[a model fitted to full electron-phonon transport (PBEsol, on bands fitted to HSE06's, with spin-orbit coupling)] SrCu₂O₂ in I4₁/amd, carriers: both: optimized power factor S²σ for electron doping (directional mean, model calibrated on full matrix elements) = 4.6 μW/(cm K²)
[a model fitted to full electron-phonon transport (PBEsol, on bands fitted to HSE06's)] Na₃LaO₃ in Pm3̄m: optimized power factor S²σ for electron doping (directional mean, model calibrated on full matrix elements) = 2.5 μW/(cm K²)
[a model fitted to full electron-phonon transport (PBEsol, on bands fitted to HSE06's, with spin-orbit coupling)] chalcopyrite BeSnAs2 in I-42d: optimized power factor S²σ for electron doping (directional mean, model calibrated on full matrix elements) = 19 μW/(cm K²)
[a model fitted to full electron-phonon transport (PBEsol, on bands fitted to HSE06's)] K₂CuP in Cmcm: optimized power factor S²σ for electron doping (directional mean, model calibrated on full matrix elements) = 4.0 μW/(cm K²)
[a model fitted to full electron-phonon transport (PBEsol, on bands fitted to HSE06's)] AgZn₂AlO₄ in I4̄2m: optimized power factor S²σ for electron doping (directional mean, model calibrated on full matrix elements) = 3.3 μW/(cm K²)